- AgCd2InS4 (space group I-42m), -1.5% biaxial strain in the (001) plane: r²SCAN strain energy 1.619 meV per atom, direction-averaged in-plane stress σ$_{ip}$ (positive for tension) -0.697 GPa
- zinc-blende AlP, +3.6% [111] uniaxial strain, lateral dimensions fixed: GFN1-xTB (tight binding) strain energy 10.90 meV per atom, uniaxial stress σ (positive in tension) 4.397 GPa
- BC8 Si, +1% isotropic strain within the (110) plane: SCC-DFTB (tight binding) strain energy 2.154 meV per atom, direction-averaged in-plane stress σ$_{ip}$ (positive for tension) 1.873 GPa
- NaZnSeH (space group R$\bar{3}$m, No. 166), +1.5% isotropic strain within the (11$\bar{2}$0) plane: PBEsol strain energy 1.629 meV per atom, direction-averaged in-plane stress σ$_{ip}$ (positive for tension) 0.951 GPa
- InAlP$_{2}$ (space group R3m, No. 160), +3% biaxial strain in (11$\bar{2}$0), no Poisson relaxation: r²SCAN strain energy 23.06 meV per atom, direction-averaged in-plane stress σ$_{ip}$ (positive for tension) 5.012 GPa
- Sn$_{2}$Ge$_{7}$Si$_{3}$ (space group P3m1, No. 156), +3% [1$\bar{1}$00]/[11$\bar{2}$0] shear strain: r2SCAN+SOC strain energy 3.292 meV per atom, σ$_{shear}$ 1.483 GPa
- Ge$_{7}$Si$_{3}$ (space group R3m, No. 160), +2.4% isotropic strain within the (11$\bar{2}$0) plane: Tersoff (force field) strain energy 13.73 meV per atom, direction-averaged in-plane stress σ$_{ip}$ (positive for tension) 4.038 GPa
- BeO (space group P4$_{2}$/mnm, No. 136), +1% isotropic strain within the (110) plane: r2SCAN+rVV10 strain energy 1.754 meV per atom, direction-averaged in-plane stress σ$_{ip}$ (positive for tension) 4.836 GPa